{"formula": "ordered Ba0.5Sr0.5HfO3", "sg": "R3m", "xc": "DFT-PBE", "remark": "doubtful", "electron effective mass m* [mₑ]": 0.47}
{"formula": "ordered WS0.25Se1.5Te0.25", "sg": "Cm", "case": "-0.75% (100) biaxial strain", "xc": "GFN1-xTB (tight binding)", "remark": "doubtful", "electron effective mass m* [mₑ]": 0.55}
{"formula": "Pb3Cd3S5Se", "sg": "P3m1", "xc": "DFT-PBEsol", "electron effective mass m* [mₑ]": 0.73}
{"formula": "Ti2N2O", "sg": "Cmc2_1", "case": "-3% biaxial strain in (100), no Poisson relaxation", "xc": "rSCAN", "electron effective mass m* [mₑ]": 1.30}